Simulation summary

Within transition-state theory on r²SCAN+rVV10, the reaction O-H* + MoCl5 → O-MoCl4* + HCl at a full inhibitor layer of 1,2,4-triazole (bound by triazole + OH* → C2H2N3* + H2O; 2.7 per nm²) on amorphous Al2O3 with 7.2 OH per nm² (1.11 nm² cell, gas at 10 Pa) (remark: not checked against measurements; one patch of a glass that a learned potential made; the slab has a lower form; with estimated vibrations) is found to have a log10 of the net turnover frequency in s⁻¹ at 250 °C, neglecting competing reactions of 0.8, a log10 of the net turnover frequency in s⁻¹ at 400 °C, neglecting competing reactions of 2.5 and a log10 of the net turnover frequency in s⁻¹ at 550 °C, neglecting competing reactions of 2.0.
Within LAK on r²SCAN geometries, an O atom (bonded to 1 In and 2 Ga at 1.83 to 2.15 Å) in amorphous indium gallium zinc oxide with an atomic ratio of In:Ga:Zn = 4:2:3 (no defects, quench #1) (remark: such values missed their lab check; a learned potential made the glass) is found to have a C_Q(¹⁷O) of -2.80 MHz.
Within DFT-PBEsol, antipolar orthorhombic Pbca ZrO2 with a scandium cation fraction of 6.25% and a compensating oxygen-vacancy concentration of 1.56% of O sites (relaxed lattice parameters and positions (zero stress), one Zr30Sc2O63 SQS, no configurational averaging) (remark: not checked against measurements) is found to have an energy relative to the polar orthorhombic Pca2_1 phase of -7.8 meV per formula unit.
The recoil ejection of S from the surface of single layer of MoS2 (kick 25° from the outward normal at a random open azimuth to the S atom, which has 3 S-Mo bonds to the surface and is outermost, 1.40 nm² cell at 0 K) was studied in r²SCAN+rVV10 on r²SCAN geometries (remark: not checked against measurements), where its unrelaxed removal energy of neutral S (all atoms fixed) equals 6.25 eV.
Within harmonic transition-state theory on r²SCAN+rVV10//rev-vdW-DF2, Ti(NH3)Br2* → Ti(HBr)(NH2)Br* on N/Ti-terminated TiN(100) (remark: the same calculation in rev-vdW-DF2 missed its lab check on barriers) is found to have a log₁₀ of the forward rate constant k_f (s⁻¹) at 200 °C of -3.8, a log₁₀ of the forward rate constant k_f (s⁻¹) at 300 °C of -0.8, a log₁₀ of the forward rate constant k_f (s⁻¹) at 400 °C of 1.3 and a log10(k_rev/s⁻¹) at 300 °C of 11.0.
An O atom (bonded to 1 In and 2 Zn; 2.24 Å from the defect) at interstitial H (charge -1; as a hydroxyl; nearest metals Ga at 2.3 Å, Zn at 2.4 Å, In at 2.6 Å, Zn at 2.9 Å and In at 3.0 Å) in low-density a-InGaZnO4 model with ρ = 4.75 g·cm⁻³ was studied in LAK on r²SCAN geometries (remark: such values missed their lab check; a learned potential made the glass; metals trap two of the electrons, and in HSE06 such forms are almost never as stable as charge +1), where its C_Q(¹⁷O) equals 4.22 MHz.
Within r²SCAN+rVV10, Ti on W's site beside an adatom of H in free-standing monolayer 2H-WS2 (remark: the same atoms are lower as another defect; a lower bound, as the guest's own compounds aren't counted; not checked against measurements) is found to have an energy to form the neutral defect at the W-rich limit, taking Ti from its hcp phase and H from gaseous H2 of -0.20 eV and an energy to form the neutral defect at the S-rich limit, taking Ti from its hcp phase and H from gaseous H2 of -2.75 eV.
Within harmonic transition-state theory on RPBE//rev-vdW-DF2, the dissociation of adsorbed SiCl4 into adsorbed SiCl3 and adsorbed Cl on the Ru/Si-terminated (110) surface of CsCl-type RuSi (remark: DFT didn't follow the whole path) is found to have a common logarithm of the rate constant of the back reaction in s⁻¹ per site, at 300 °C and unit coverages of -2.7 and a log10 of the reactive sticking coefficient at 300 °C of -16.9.
Pt7Cu (Fm-3m) was studied in RPBE + Boltzmann transport (remark: the same calculation in r2SCAN missed its lab check), where its ρ_ph(295 K) equals 10.2 uOhm cm, its ρ_ph(373 K) equals 12.9 uOhm cm and its ρ_ph(673 K) equals 22.3 uOhm cm.
Si-site Ta in β-Si3N4 (charge 0, spin 1/2, about Cs symmetry, nucleus: Si with 4 N at 1.69 to 1.74 Å, 3.04 Å from the atom with the most spin, mean of 2 alike) was studied in DFT-HSE06 (remark: the isotropic part lacks core polarization), where its A_iso(²⁹Si) equals -46.1 MHz and its b(²⁹Si) (A∥ = a + 2b) equals -2.80 MHz.
Within r²SCAN+rVV10, the Ir_3 cluster on H-terminated 4H-SiC(0001) (one H per top-layer Si atom) (most stable isomer identified, with any surface reaction) (remark: it reacts with the surface, and a lower structure may well be missing) is found to have a r_min(Ir-Ir) within the cluster of 2.83 angstrom, a minimum distance to surface H atoms of 1.58 angstrom, a net Bader charge of the cluster of -2.21 e, a m_s of the cluster (Hirshfeld, net) of 0.5 μ_B and a cluster/support interaction energy with the isolated cluster kept at its adsorbed geometry (positive for attraction) of 11.44 eV.
the gas-phase dissociative ionization e⁻ + ZrCl3(NEt2) → ZrCl3⁺ + NEt2 + 2 e⁻ was studied in ωB97M-V//ωB97X-D3(BJ) (remark: not checked against measurements), where its thermodynamic energy threshold E_thr at 0 K equals 11.72 eV.
Within detailed balance with unit sticking on optB88-vdW//rev-vdW-DF2, MoOBr2 adsorbed on Mo/Si-terminated tetragonal MoSi2(110) (remark: the same calculation in rev-vdW-DF2 missed its lab check on binding energies) is found to have a desorption rate constant at 200 °C, log10(k/s⁻¹) of -31.1, a desorption rate constant at 300 °C, log10(k/s⁻¹) of -22.3 and a desorption rate constant at 400 °C, log10(k/s⁻¹) of -16.1.
The band of the Si-B stretch of BH2 bonded to Si (mixed with the motion of the slab's own bonds; one mode per cell) at the reacting site after the step BH3(g) → BH2* + H* (at an adatom and the nearest rest atom (bare Si and bare Si)) on clean Si(111)-2×2 with adatoms (A_cell = 1.5 nm²) was studied in rev-vdW-DF2 (remark: not checked against measurements; the product may have lower forms), where its IR band intensity per simulation cell (electric field along the surface normal) equals 1.4 km/mol.
The reaction [CHO2]* + MoO2Cl2 → Cl* + [CHO2]MoO2Cl at a full inhibitor layer of HCOOH (bound by HCOOH + OH* → CHO2* + H2O; 4.1 per nm²), less one molecule per cell, on amorphous SiO2 with 4.1 OH/nm² (slab cell with a surface area of 1.45 nm²) was studied in HSE06-D3(BJ)//r²SCAN+rVV10 (remark: not checked against measurements; one patch of a glass that a learned potential made; the slab has a lower form), where its E_TS − E(separated reactants) equals 0.72 eV, its activation energy from the adsorbed state equals 1.85 eV, its reaction energy before product desorption, relative to the separated reactants equals -0.20 eV and its energy of the separated products relative to the separated reactants equals 0.44 eV.
Mg3Au (P6_3cm) (r²SCAN geometry) was studied in DFT-PBEsol, where its ballistic conductance per unit area across the (0001) plane equals 0.411 ×10¹⁵ S/m², its ballistic conductance per unit area across the (10-10) plane equals 0.487 ×10¹⁵ S/m², its ballistic conductance per unit area across the (11-20) plane equals 0.501 ×10¹⁵ S/m² and its ballistic conductance per unit area across the (10-11) plane equals 0.475 ×10¹⁵ S/m².
a 5-atom Ta cluster on monolayer WSe2 (lowest heaped or upright form) was studied in r²SCAN+rVV10 (remark: the program warned about an electronic state), where its r_min(Ta-Ta) within the cluster equals 2.47 angstrom, its minimum distance to surface Se atoms equals 2.58 angstrom, its net Bader charge of the cluster equals 1.52 e, its m_s of the cluster (Hirshfeld, net) equals 0.7 μ_B and its cluster/support interaction energy with the isolated cluster kept at its adsorbed geometry (positive for attraction) equals 3.42 eV.
Within LDA on r²SCAN+rVV10 geometries, a free-standing (010) film of 4 cation layers cut from polar orthorhombic (Pca21) HfO2 (polar axis c, with 2 H2O taken up on each face per 26 Å² cell) (remark: not checked against measurements) is found to have an excess energy over the bulk monoclinic (P21/c) polymorph and free H2O molecules at 0 K of -156.0 meV per cation and a bulk energy difference ΔE, parent phase minus monoclinic (P21/c) phase of 48.6 meV per cation.
Within RPBE on r²SCAN geometries, Be on Ru's site at the coherent twin boundary on (111) in Ru (Fm-3m) (remark: not checked against measurements; the reference site may not be converged) is found to have a segregation energy at the site closest to the fault plane (negative = bound) of -0.050 eV and an E_seg at the most stable site near the fault, negative for binding of -0.068 eV.
Na-doped wurtzite ZnO with 4.17% cation substitution and compensating O vacancies on 2.08% of O sites (relaxed lattice parameters and positions (zero stress), one Zn46Na2O47 SQS, no configurational averaging) was studied in r²SCAN+rVV10 (remark: not checked against measurements), where its kt² equals 9.5 %.
Within r²SCAN+rVV10, polar orthorhombic (Pca21) ZrO2 with La on 6.25% of the cation sites and compensating vacancies on 1.56% of the O sites ((001) film at +2% biaxial strain, one quasi-random Zr30La2O63 cell, single domain, axis 1 the long one and 3 along the polarization as counted from fluorite) (remark: not checked against measurements) is found to have a C44 of 76 GPa, a C55 of 56 GPa and a C66 of 84 GPa.
Within LAK on r²SCAN geometries, an O atom (bonded to 1 In, 1 Ga and 2 Zn; 2.81 Å from the defect) at interstitial H (charge -1; as H on metal; nearest metals In at 1.8 Å, Ga at 2.6 Å, Zn at 2.7 Å, Zn at 2.7 Å and In at 2.7 Å) in amorphous indium gallium zinc oxide with an atomic ratio of In:Ga:Zn = 2:1:1 (remark: such values missed their lab check; a learned potential made the glass; usually not the lowest form at this charge; includes a lasting rearrangement of the glass) is found to have a C_Q(¹⁷O) of 1.90 MHz.
Within DFT-HSE06, Ti-site Fe in rutile TiO2 (P4_2/mnm) (charge +2, spin 2, about Cs symmetry, nucleus: Ti with 6 O at 1.86 to 2.08 Å, 2.98 Å from the atom with the most spin) is found to have a Voronoi atomic spin population ρ of -0.005 electrons, a s contribution to the site's PAW-sphere spin magnetisation of 0.002 electrons, a site-projected net spin of p character (PAW sphere) of 0.002 electrons and a d-orbital spin population in the atom's PAW sphere of -0.009 electrons.
gaseous TaEt⁻ (quartet, anion of: ethyltantalum) was studied in ωB97M-V//ωB97X-D3(BJ) (remark: the doublet is spin-contaminated, so the true gap may differ much), where its ΔE_elec (doublet − quartet) equals 0.51 eV.
Within r²SCAN+rVV10 with HSE06 band edges, As-site Na in As2Se3 (C2/m) (4i Wyckoff site, 3 Se neighbours, mean distance 2.47 Å, most favourable growth conditions, Δμ_Na = -2.25 eV and Δμ_As = -0.31 eV relative to the elemental phases) (remark: not converged with the cell's size; not checked against measurements) is found to have a defect formation energy at the valence band maximum (q = 0) of 0.93 eV, a defect formation energy at the valence band maximum (q = -2) of 1.35 eV and a defect formation energy at mid-gap of 0.29 eV.
the dissociation of adsorbed Al(CH3CH(CH2)CH3)2Cl into adsorbed Al(CH3CH(CH2)CH3)Cl and CH3CH(CH2)CH3 on Al-terminated Al3Ti(110) was studied in harmonic transition-state theory on r²SCAN+rVV10//rev-vdW-DF2 (remark: the same calculation in rev-vdW-DF2 missed its lab check on barriers; the saddle has no imaginary mode on a rigid slab), where its log₁₀ of the forward rate constant k_f (s⁻¹) at 200 °C equals 10.6, its log₁₀ of the forward rate constant k_f (s⁻¹) at 300 °C equals 10.9, its log₁₀ of the forward rate constant k_f (s⁻¹) at 400 °C equals 11.1, its common logarithm of the rate constant of the back reaction in s⁻¹ per site, at 300 °C and unit coverages equals 9.1 and its log10 of the reactive sticking coefficient at 300 °C equals 0.0.
monoclinic (P21/c) ZrO2 with Mn on 6.25% of the cation sites and compensating vacancies on 3.12% of the O sites (stress-free, one quasi-random Zr30Mn2O62 cell) was studied in r²SCAN+rVV10 (remark: not checked against measurements), where its Hill bulk modulus, B_H equals 178 GPa and its arithmetic mean of the Voigt and Reuss shear moduli equals 86 GPa.
Within CCSD(T)//ωB97X-D3(BJ), the electron-attachment-induced fragmentation of vapor-phase MoCl2Br into MoCl2⁻ and neutral Br (remark: not checked against measurements) is found to have a thermodynamic energy threshold E_thr at 0 K of 0.86 eV.
Hf-site La in ordered Hf0.5Zr0.5O2 (P2_1) (ordered phase of the alloy, optimal growth conditions for incorporation, chemical potentials of -8.08 eV (La) and -9.21 eV (Hf) relative to their elemental references) was studied in r²SCAN with HSE06 band edges (remark: not checked against measurements), where its defect formation energy at the valence band maximum (q = +1) equals 1.90 eV, its defect formation energy at the valence band maximum (q = -1) equals 3.63 eV and its defect formation energy at mid-gap equals 0.77 eV.
The reaction GeH4(g) + Cl* → H* + GeH3Cl(g) (exchange with a surface group; the two bonds swap partners) at a surface Ge atom on chlorine-terminated Ge(110) surface (lateral cell area of 1.36 nm²) was studied in RPBE//r²SCAN+rVV10 (remark: not checked against measurements; includes a rearrangement after desorption; includes the strain of a crowded layer), where its overall energy barrier including desorption (largest rise from any state to a later one) equals 2.39 eV.
Hf-substituted rutile TiO2 (1 Hf_Ti per 8-f.u. cell) (stress-free, space group C2/m, the ideal rutile cell's axes a ≤ b, single domain at 0 K and fixed strain) was studied in DFT-PBEsol (remark: the same calculation in r2SCAN+rVV10 missed its lab check; undoped rutile TiO2 comes out much too soft), where its smallest principal component of the static permittivity tensor equals 152, its intermediate principal static dielectric constant equals 243 and its max. principal static k-value equals 335.
Within LAK on r²SCAN geometries, an H atom (neighbours Ga at 1.79 Å (which has 4 O), In at 1.84 Å (5 O); nearest O at 2.47 and 2.49 Å) at an O vacancy holding one H (charge 0; as H on metal; the missing O was bonded to 1 In and 2 Ga; nearest metals In at 1.9 Å, Zn at 2.0 Å, In at 2.4 Å, In at 2.5 Å and Ga at 3.4 Å) in amorphous indium gallium zinc oxide with an atomic ratio of In:Ga:Zn = 4:1:1 (remark: not checked against measurements; a learned potential made the glass; the structure isn't a minimum in HSE06; this form is never the stable one in HSE06) is found to have an isotropic part of the ¹H hyperfine tensor of 7.1 MHz, a smallest-magnitude principal value of the ¹H hyperfine tensor of 6.3 MHz, an A_mid(¹H) (hyperfine principal value of intermediate magnitude) of 6.6 MHz and a ¹H hyperfine interaction along the principal axis of strongest coupling of 8.4 MHz.